DFT results

| crystal | symmetry | theory | magnetic moment [μB/atom] |
|---|---|---|---|
| VMn$_{3}$O$_{8}$ | R$\bar{3}$m, rhombohedral | PBE+D3(BJ) | 0.83 |